- (0001) face of beta-Si3N4 carrying 6.0 NH2 sites and 6.0 NH sites per nm², band of the rock of NH2 bonded to Si (the higher in wavenumber of 2 such; 4 modes per cell) at the reacting site after the step N-MoF5* + N2H4 → N-MoF4(NHNH2)* + HF (earlier: MoF6 binds at N-H and loses F as HF; one surface proton had also moved), lateral cell size 1.5 nm²: r²SCAN+rVV10 (remark: the product may have lower forms) share of the named motion in the band 75 %
- α-cristobalite SiO2(101) with 4.9 single silanols per nm², band of the rock of CH3 bonded to Al (5 modes per cell) at the reacting site after the step O-SiMe3* + Al2Me6 → O-Al2Me5* + SiMe4 (earlier: SiMe3(NMe2) binds at O-H and loses NMe2 as HNMe2), 1.6 nm² cell: r²SCAN+rVV10 (remark: the product may have lower forms; less sure, as it couples to atoms that were held) share of the named motion in the band 71 %